First-principles data

1. m-HfO2, Sr–F complex (Sr(Hf)–F(O)): HSE06 (remark: the host may rearrange around F_O–Sr_Hf(+1)) spin magnetic moment in the +1 charge state 0 μ_B
2. α-quartz O2Si in P3221, vacancy–Zr complex (V(O)–Zr(Si)): HSE06 (remark: Zr_Si–v_O(+2) may not be converged) spin magnetic moment in the +2 charge state 0 μ_B
3. diamond cubic Si in Fd-3m, Al on Si's site next to interstitial C: HSE06 (remark: Al_Si–C_i can rearrange into a lower defect) spin magnetic moment in the 0 charge state 1 μ_B, spin magnetic moment in the -1 charge state 0 μ_B
4. A-La2O3, Si–Ge complex (Si(La)–Ge(La)): HSE06 spin magnetic moment in the +2 charge state 0 μ_B, spin magnetic moment in the 0 charge state 0 μ_B, spin magnetic moment in the -2 charge state 0 μ_B
5. β-Si3N4 in P63/m, interstitial H next to interstitial H: HSE06 spin magnetic moment in the +2 charge state 0 μ_B, spin magnetic moment in the 0 charge state 0 μ_B, spin magnetic moment in the -2 charge state 0 μ_B
6. 4H-SiC in P63mc, Mg on Si's site next to P on C's site: HSE06 (remark: another spin is within 0.1 eV) spin magnetic moment in the +2 charge state 3 μ_B, spin magnetic moment in the +1 charge state 2 μ_B
7. cubic In2O3, vacancy–F complex (V(In)–F(O)): HSE06 (remark: the host may rearrange around F_O–v_In(+2)) spin magnetic moment in the +2 charge state 2 μ_B
8. InGaZnO4 in P2/m, Mg on Zn's site next to interstitial F, an ordered alloy: HSE06 (remark: Mg_Zn–F_i(+1) can rearrange into a lower defect; Mg_Zn–F_i can rearrange into a lower defect; the host may rearrange around Mg_Zn–F_i(+1); another spin is within 0.1 eV) spin magnetic moment in the +1 charge state 2 μ_B
9. monoclinic ZrO2 in P21/c, vacancy of Zr next to interstitial H: HSE06 spin magnetic moment in the -3 charge state 0 μ_B
10. Si2N2O in Cmc21, vacancy of N next to interstitial H: HSE06 (remark: v_N–H_i can rearrange into a lower defect) spin magnetic moment in the +2 charge state 0 μ_B, spin magnetic moment in the -2 charge state 0 μ_B
11. SeZn, N–Cl complex (N(Se)–Cl(Se)): HSE06 spin magnetic moment in the 0 charge state 0 μ_B
12. 2H-Se2W in P63/mmc, vacancy–vacancy complex (V(W)–V(Se)): HSE06 spin magnetic moment in the 0 charge state 0 μ_B
13. C-type O3Sc2, F–F complex (F(O)–F(O)): HSE06 spin magnetic moment in the +2 charge state 0 μ_B, spin magnetic moment in the 0 charge state 0 μ_B, spin magnetic moment in the -1 charge state 1 μ_B, spin magnetic moment in the -2 charge state 0 μ_B
14. BN in F-43m, Mg incorporated on the B sublattice: HSE06 spin magnetic moment in the +1 charge state 2 μ_B, spin magnetic moment in the 0 charge state 1 μ_B, spin magnetic moment in the -1 charge state 0 μ_B
15. β-Ga2O3 in C2/m, O–Ti complex (O(i)–Ti(Ga)): HSE06 spin magnetic moment in the +2 charge state 1 μ_B, spin magnetic moment in the +1 charge state 0 μ_B, spin magnetic moment in the -1 charge state 0 μ_B
16. AlN, Si–B complex (Si(Al)–B(Al)): HSE06 spin magnetic moment in the +2 charge state 1 μ_B, spin magnetic moment in the +1 charge state 0 μ_B, spin magnetic moment in the 0 charge state 1 μ_B, spin magnetic moment in the -1 charge state 0 μ_B